DFT results

With optB88-vdW//r2SCAN+rVV10, we obtain for HfCl4 adsorbed on a full inhibitor layer of pyrrole (bound by pyrrole → C4H4N* + ½ H2; 4.7 per nm²) on bare W(110) slab (1.48 nm² periodic slab model) (remark: not checked against measurements) a molecular adsorption energy (negative if bound) of -0.76 eV.

With r2SCAN+rVV10, we obtain for W(CO)6 adsorbed on a full inhibitor layer of aniline (bound by aniline + OH* → C6H6N* + H2O; 4.5 per nm²) on non-crystalline Al₂O₃ with 7.2 surface OH groups per square nanometer (1.11 nm² periodic slab model) (remark: not checked against measurements; one patch of a glass that a learned potential made; the slab has a lower form) a molecular adsorption energy (negative if bound) of -0.35 eV.

With rev-vdW-DF2//r2SCAN+rVV10, we obtain for aniline adsorbed on (101) face of α-cristobalite (SiO₂) bearing 4.9 single silanol groups per square nanometer (1.63 nm² periodic slab model) (remark: not checked against measurements) a molecular adsorption energy (negative if bound) of -0.77 eV.

Calculations on tetrakis(ethylmethylamido)hafnium adsorbed on a full inhibitor layer of butylphosphonic acid (bound by BuPO3H2 + OH* → PC4H10O3* + H2O; 3.3 per nm²), less one molecule per cell, on amorphous HfO2 with 6.7 OH per nm² (1.19 nm² cell) with rev-vdW-DF2//r2SCAN+rVV10 (remark: not checked against measurements; one patch of a glass that a learned potential made) yield a molecular adsorption energy (negative if bound) of -1.16 eV.

Calculations on MoO2Cl2 adsorbed on a full inhibitor layer of ethanol (bound by EtOH + OH* → C2H5O* + H2O; 4.7 per nm²) on non-crystalline Ta₂O₅ with 4.7 surface OH groups per square nanometer (1.27 nm² periodic slab model) with r2SCAN+rVV10 (remark: not checked against measurements; one patch of a glass that a learned potential made; the slab has a lower form) yield a molecular adsorption energy (negative if bound) of -0.89 eV.

Calculations on Mo(CO)6 adsorbed on F/NH-terminated amorphous Si₃N₄ (4.3 F nm⁻², 4.3 NH nm⁻²) (1.16 nm² periodic slab model) with rev-vdW-DF2//r2SCAN+rVV10 (remark: not checked against measurements; one patch of a glass that a learned potential made; the slab has a lower form) yield a molecular adsorption energy (negative if bound) of -0.49 eV.

With r2SCAN+rVV10, we obtain for bis(tert-butylimido)bis(dimethylamido)molybdenum adsorbed on a full inhibitor layer of butylphosphonic acid (bound by BuPO3H2 → PC4H10O3* + ½ H2; 5.6 per nm²) on bare TiN(100) (1.78 nm² cell) (remark: not checked against measurements; its electronic state is in doubt) a molecular adsorption energy (negative if bound) of -0.60 eV.

Calculations on (1,3-cyclohexadiene)(p-cymene)ruthenium adsorbed on a full inhibitor layer of acetic acid (bound by AcOH → C2H3O2* + ½ H2; 7.6 per nm²), less one molecule per cell, on bare Ru(0001) (1.57 nm² cell) with r2SCAN+rVV10 (remark: not checked against measurements) yield a molecular adsorption energy (negative if bound) of -0.58 eV.

Calculations on tetrakis(dimethylamido)hafnium adsorbed on a full inhibitor layer of diethyl sulfide (bound by Et2S → C4H9S* + ½ H2; 2.7 per nm²), less one molecule per cell, on bare Cu(111) slab (1.48 nm² periodic slab model) with rev-vdW-DF2//r2SCAN+rVV10 (remark: not checked against measurements) yield a molecular adsorption energy (negative if bound) of -0.85 eV.

Calculations on H2 adsorbed on a full inhibitor layer of methanethiol (bound by MeSH → CH3S* + ½ H2; 7.8 per nm²) on bare Mo(110) slab (1.54 nm² periodic slab model) with RPBE//r2SCAN+rVV10 (remark: r2SCAN+rVV10 missed its lab check on layers' densities and losses) yield a molecular adsorption energy (negative if bound) of 0.02 eV.